Crystal, Symmetry, System, Theory, Remark, Result
monoclinic hafnia, -, "lithium-aluminum pair (Li_i–Al_Hf), charge +1, spin 1/2, about C1 symmetry, nucleus: O with 1 Al at 1.90 Å, 1 Li at 1.92 Å, 1 O at 2.17 Å and 2 Hf at 2.20 to 2.74 Å, with the most spin", r2SCAN on HSE06 geometries, in a test radical the isotropic part was over 25% off the all-electron value, ¹⁷O hyperfine coupling (A_xx + A_yy + A_zz)/3 -82.1 MHz; anisotropic ¹⁷O hyperfine coupling constant b (A∥ = a + 2b) -79.5 MHz
monoclinic ZrO2, P21/c, "Ir on Zr's site, charge +3, spin 2, about C1 symmetry, nucleus: O with 3 Zr at 2.17 to 2.24 Å, 2.92 Å from the atom with the most spin", PBEsol on HSE06 geometries, not a gapped ground state in this method, ¹⁷O hyperfine coupling (A_xx + A_yy + A_zz)/3 -5.71 MHz; anisotropic ¹⁷O hyperfine coupling constant b (A∥ = a + 2b) -21.8 MHz; ¹⁷O quadrupole coupling constant -8.31 MHz; site spin magnetisation (Voronoi-cell integration) 0.585 electrons
α-aluminum oxide, "R-3c, rhombohedral", "zirconium-chlorine pair (Zr_Al–Cl_O), charge +1, spin 1/2, about C1 symmetry, nucleus: O with 3 Al at 1.80 to 1.96 Å and 1 Zr at 2.02 Å, 2.02 Å from the atom with the most spin", r2SCAN on HSE06 geometries, in a test radical the isotropic part was over 25% off the all-electron value, ¹⁷O hyperfine coupling (A_xx + A_yy + A_zz)/3 -4.31 MHz; anisotropic ¹⁷O hyperfine coupling constant b (A∥ = a + 2b) -6.13 MHz